First-principles data

TaCrNi14 (P4/mmm); r²SCAN; 5d-projected electron count per Ta site in the occupied bands: 4.2; mean energy of the filled tantalum 5d states measured from the Fermi level: -3.71 eV; 3d-projected electron count per Cr site in the occupied bands: 5.1; mean energy of the filled chromium 3d states measured from the Fermi level: -2.40 eV; 3d-projected electron count per Ni site in the occupied bands: 8.8; mean energy of the filled nickel 3d states measured from the Fermi level: -2.24 eV
LaRh6Ge3As (P-6m2, #187); r²SCAN; 4s-projected electron count per Ge site in the occupied bands: 1.3; mean energy of the filled germanium 4s states measured from the Fermi level: -9.38 eV; 4p-projected electron count per Ge site in the occupied bands: 2.7; mean energy of the filled germanium 4p states measured from the Fermi level: -3.99 eV; 4s-projected electron count per As site in the occupied bands: 1.5; mean energy of the filled arsenic 4s states measured from the Fermi level: -12.79 eV